Q: What does PBE give for a neutral missing Ga atom (6-fold site) in GaAlO3 (space group Cm, #8) (30-atom supercell, elemental reference states)?
A: The defect formation enthalpy ΔH_f is 9.12 eV.

Q: What does PBE+D3(BJ) give for an ultrathin sheet of InGa5Se4S2 (space group Cm, #8) (thickness 1 layer)?
A: The cleaving energy is 0.30 J/m2.

Task: estimate the LDA result for an ultrathin sheet of GeSb2Se4 (space group R3m, #160) (thickness 1 layer) (remark: doubtful: the gap is so narrow that the bands may be crossed or inverted).
Answer: computed band gap 0.06 eV

Q: What does revPBE give for MgZnO2 (space group P4/mmm) (remark: doubtful: it includes the strain energy of another functional's geometry)?
A: The ZnO–MgO mixing energy (Fm-3m endmembers as reference) is -7.120 meV atom⁻¹.